According to HSE06, the (101) surface of Mg4ScZn5 (P4/mmm) (12.8 Å film) (remark: doubtful: it includes the strain energy of another functional's geometry) has an E_surf of 1.05 J/m^2.
According to rMS-RPBEl, AgInHfS₃(010) (Cmcm, No. 63) (15.0 Å film) (remark: doubtful: it includes the strain energy of another functional's geometry) has an E_surf of 0.25 J/m^2.